Calculated properties

- the reaction C6H6* → cyclo[CCHCHCHCHCH]* + H* on Co(0001): r2SCAN+rVV10//rev-vdW-DF2 (remark: not checked against measurements) reaction energy at infinite separation of the adsorbed species 0.44 eV
- surface reaction CH₃C(O)CC(CH)O(ads) + O(ads) → CH₂C(O)CC(CH)O(ads) + OH(ads) on Ir(211): optB88-vdW//rev-vdW-DF2 (remark: not checked against measurements) reaction energy at infinite separation of the adsorbed species -0.14 eV
- HCOO(ads) → CO₂(ads) + H(ads) on the Mo(110) surface: r2SCAN+rVV10//rev-vdW-DF2 (remark: not checked against measurements) reaction energy at infinite separation of the adsorbed species -0.16 eV
- otherwise H-terminated 4H-SiC(000-1), reaction SiHCl(g) → SiHCl* (addition to dangling bonds; one Si atom bonds to the bare site) at a bare C atom, H adsorbed on a neighbouring C atom, 0.98 nm² slab cell: HSE06-D3(BJ)//r2SCAN+rVV10 (remark: not checked against measurements) reaction energy from separated reactants to product -3.31 eV
- elementary step H₂(ads) + Cl(ads) → HCl(ads) + H(ads) on W(110): r2SCAN+rVV10//rev-vdW-DF2 (remark: not checked against measurements) reaction energy at infinite separation of the adsorbed species 1.43 eV
- Cl-covered NiAl(110) (1.1 Cl/nm² on the terrace), etch step *NiCl + *Cl → NiCl2(g) (the Ni is an adatom, and takes Cl from the terrace), 0.92 nm² supercell: rev-vdW-DF2//r2SCAN+rVV10 (remark: not checked against measurements; the open-shell product is less sure) overall reaction energy to the desorbed products 2.89 eV, desorption energy of the gaseous product from its lowest adsorbed form found 3.03 eV
- CH₃CH(CH₃)OH(ads) → CH₃CH(CH₃)O(ads) + H(ads) on the Ni(111) surface: optB88-vdW//rev-vdW-DF2 (remark: not checked against measurements) reaction energy at infinite separation of the adsorbed species -0.66 eV
- the reaction SiHN(CH3)2* → SiN(CH3)2* + H* on Si-terminated NiSi2(111): RPBE//rev-vdW-DF2 (remark: not checked against measurements) reaction energy at infinite separation of the adsorbed species -0.16 eV
- dissociation of adsorbed cyclo[C(C(C)(CH₃))CCC(CH₂)CHCH] into cyclo[C(C(C)(CH₃))CCC(CH)CHCH]* and H* on Ru(0001): optB88-vdW//rev-vdW-DF2 (remark: not checked against measurements) reaction energy at infinite separation of the adsorbed species 0.46 eV
- amorphous SiO₂ surface bearing 4.1 OH groups per nm², reaction O-[C3H9Si]* + HfI4 → O-HfI3* + [C3H9Si]I at a full inhibitor layer of (dimethylamino)trimethylsilane (bound by SiMe3(NMe2) + H* → SiC3H9* + C2H7N; 2.8 per nm²), less one molecule per cell,, surface cell area 1.45 nm²: rev-vdW-DF2//r2SCAN+rVV10 (remark: not checked against measurements; one patch of a glass that a learned potential made; the slab has a lower form) reaction energy before product desorption, relative to the separated reactants -0.09 eV, overall reaction energy, separated reactants to separated products -0.24 eV
- AlN in the amorphous state, reaction Al-N + HF → Al-F + H-N of one molecule with one Al-N bond, lowest obtained in a survey of bonds of the same type: r2SCAN+rVV10 (remark: this method missed its lab check on reaction energies; a learned potential made the glass; the search is unsure in glasses with a metal; the attacked bond doesn't fully break) ΔE_rxn (vs. free molecule + empty glass, negative = favourable) -2.73 eV
- the reaction H2O* + Cl* → HCl* + OH* on Si-terminated CoSi2(111): RPBE//rev-vdW-DF2 (remark: not checked against measurements) reaction energy at infinite separation of the adsorbed species 0.18 eV
- surface reaction CH₃NCH(ads) + O(ads) → CH₃NC(ads) + OH(ads) on Cu(111): rev-vdW-DF2 (remark: not checked against measurements) reaction energy at infinite separation of the adsorbed species -0.49 eV
- a-Si₃N₄ with 4.3 NH₂/nm² and 4.3 NH/nm², reaction N-H* + SiMe2(tBu)(NMe2) → N-SiMe2(tBu)* + HNMe2 (SiMe2(tBu)(NMe2) = (tert-butyl)(dimethylamino)dimethylsilane), surface cell area 1.16 nm²: HSE06-D3(BJ)//r2SCAN+rVV10 (remark: not checked against measurements; its edge-sharing tetrahedra may be unusually reactive; one patch of a glass that a learned potential made; the slab has a lower form) reaction energy before product desorption, relative to the separated reactants -1.10 eV, overall reaction energy, separated reactants to separated products -0.73 eV, product desorption energy 0.37 eV
- Al(CH₃)* + H* -> Al* + CH₄* on IrAl(110) (Al/Ir termination): r2SCAN+rVV10//rev-vdW-DF2 (remark: this method puts whole depositions too far uphill) reaction energy at infinite separation of the adsorbed species 1.11 eV
- Si₃₀C₁₀O₅₅H₃₀ supercell representing OSG (SiCOH) with 1 terminal methyl per 3 Si, reaction Si-O + H2O → Si-OH + H-O of one molecule with one Si-O bond, one scissile bond of 1.62 Å selected for a low-lying transition state, with 4 O around the target Si and 2 Si around the leaving O, whose other bond is at 122° to it: r2SCAN on r2SCAN+rVV10 geometries (remark: the same calculation in r2SCAN+rVV10 missed its lab check on reaction energies; the glass is a bond-switching model) ΔE_rxn (vs. free molecule + empty glass, negative = favourable) -0.15 eV